First-principles data

1. Mo(NH)(OH)Cl2* dissociation to Mo(NH)(OH)Cl* and Cl* on the Mo/N termination of β-Mo2N(001): RPBE//rev-vdW-DF2 (remark: the program warned about an electronic state) activation barrier from the adsorbed reactant 0.74 eV
2. amorphous Si2N2O with 1.7 NH2, 3.4 OH and 3.4 NH per nm², reaction N-H* + Si2H6 → N-SiH2(SiH3)* + H2, 1.18 nm² cell: r²SCAN+rVV10 (remark: not checked against measurements; its edge-sharing tetrahedra may be unusually reactive; one patch of a glass that a learned potential made; the slab has a lower form) reaction energy (from the separated reactants to the adsorbed products) -0.43 eV, reaction energy (from the separated reactants to the separated products) -0.44 eV
3. reaction IrCp(CO)2* + O* → IrCp(CO)* + CO2* on Ir(111): RPBE//rev-vdW-DF2 (remark: only an estimate, as no saddle converged) activation barrier from the separately adsorbed reactants 0.49 eV
4. monoclinic (P21/c) HfO2 with Mg on 3.12% of the cation sites and compensating vacancies on 1.56% of the O sites, clamped to the polar phase's (001) plane at +3% biaxial strain, in its own lowest orientation, one quasi-random Hf31MgO63 cell: LDA (remark: not checked against measurements) shortest edge of the pseudocubic cell 5.032 Å, middle edge of the pseudocubic cell 5.124 Å, longest edge of the pseudocubic cell 5.329 Å
5. Al(C2H5)F2 adsorbed on NiAl(110) exposing both Al and Ni atoms: RPBE//rev-vdW-DF2 (remark: the same calculation in rev-vdW-DF2 missed its lab check) adsorption energy (negative if bound) -0.96 eV, formation energy (against Al(s), CH4(g), HF(g) and H2(g)) -1.91 eV
6. the (42-61) twin boundary in WC-type MoP: r2SCAN radius of the largest interstitial hole, to the nearest nucleus 2.30 Å
7. neutral loss of SiH3 on electron ionization of gas-phase P(SiH3)3 (giving rearranged P(SiH3)2⁺ + 2e⁻): CCSD(T)//ωB97X-D3(BJ) (remark: not checked against measurements) thermochemical threshold energy at 0 K 10.51 eV
8. a-HfAl2O5, reaction Al-O + NH3 → Al-NH2 + H-O of one molecule with one Al-O bond, single 1.8 Å bond picked for low TS energy, attacked Al 4-fold coordinated by O, leaving O 3-fold coordinated by Al with its other bonds at 120° and 131° to this one: transition-state theory on r²SCAN+rVV10 (remark: not checked against measurements; a learned potential made the glass; other bonds change too; includes the molecule's move from another atom, where it may react more easily; no tunnelling or back reaction) log10 of the prefactor in s⁻¹ (including the zero-point term, 25 °C) 15.4, log10 of the prefactor in s⁻¹ (including the zero-point term, 400 °C) 14.1, log10 of the prefactor in s⁻¹ (including the zero-point term, 900 °C) 13.8
9. the gas-phase silylation SiCl4 + SiHCl3 → Si2Cl6 + HCl: transition-state theory with Eckart tunneling on ωB97M-V//ωB97X-D3(BJ) (remark: not checked against measurements) log10 of the reaction probability per collision (100 °C, high-pressure limit) -46.6, log10 of the reaction probability per collision (200 °C, high-pressure limit) -37.8, log10 of the reaction probability per collision (300 °C, high-pressure limit) -32.1, log10 of the reaction probability per collision (400 °C, high-pressure limit) -28.0
10. CH3CC* → CH2CC* + H* on Al/Co-terminated CoAl(110): rev-vdW-DF2 (remark: not checked against measurements) reaction energy (each species adsorbed separately) 0.12 eV
11. neutral As atom interacting with a neutral Pb atom in vacuum, state: lowest found, energy reference: free atoms: scalar-relativistic Hartree-Fock (remark: not checked against measurements) interaction energy (0.8 Å apart) 610.1 eV, interaction energy (0.9 Å apart) 376.1 eV, interaction energy (1 Å apart) 234.1 eV
12. Al/V co-substituted Pca2₁ HfO2 (Al on 3.12% of cation sites, V on 3.12% of cation sites), relaxed lattice parameters and positions (zero stress), one Hf30AlVO64 SQS, no configurational averaging: r²SCAN+rVV10 mean Bader charge of Al 2.60 e, mean Bader charge of Hf 2.73 e, mean Bader charge of V 2.36 e, mean Bader charge of O -1.36 e